r2SCAN with HSE06 band edges gives N incorporated on the O sublattice in BiTa7O19 (space group P-6c2, hexagonal) (12l Wyckoff site, x = 0.1, y = 0.38, z = 0.06) (remark: further charges may be stable) an emission FWHM at 300 K for electron capture in charge state 0 of 0.66 eV.